At the HSE06 level, the (100) surface of Nb3Ru4Cu (I4/mmm) (6.6 Å film) shows a calculated band gap of 0.0 eV.
At the rMS-RPBEl level, PuBr3 (Cmcm) (remark: doubtful) shows a calculated band gap of 0.0 eV.
At the r2SCAN level, Rh3 Ru3 Ta2 (Pm) shows a density of 13.96 g/cm³, a mean distance to the nearest neighbour of 2.696 Å, a lattice constant a of 5.498 Å, a lattice constant b of 4.386 Å, a lattice constant c of 5.526 Å and a β of the conventional cell of 119.6 °.
According to r2SCAN, Ag1 Ge3 Sr1(100) (I4mm) (film thickness 6.8 Å) has a mean distance to the nearest neighbour of 2.771 Å, a distance between the film's outermost nuclei of 4.627 Å and a shortest distance between two atoms of 2.601 Å.
At the r2SCAN level, the Pb<sub>Sn</sub> defect in B1 Ba2 Ir2 Sn2 (C2/m) (site fraction 1/8) shows a density of states within about 0.4 eV of the Fermi level of 0.382 states/eV per atom.
According to MACE-MPA-0 (machine-learned potential), C2 Cr4 Ge1 La2 Si3 (I4mm) has a shear modulus (Hill average) of 86.71 GPa, a Young's modulus (Hill average) of 214.4 GPa, a highest zone-centre vibration of the computed cell of 528.9 cm⁻¹, an energy of mixing from LaCr2Si2C and LaCr2Ge2C in the P4/mmm structure of 1.791 meV/atom, a Poisson's ratio (Hill average) of 0.236 and a longitudinal speed of sound in a polycrystal of 6.362 km/s.
At the BEEF-vdW level, the (11-20) surface of SrZnBiH (P3m1) (13.5 Å film) shows an ionization energy of 4.4 eV.
According to BEEF-vdW, the (10-10) surface of PdCu3 (P63/mmc) (9.0 Å film) has a density of states within about 0.2 eV of the Fermi level of 0.276 states/eV per atom.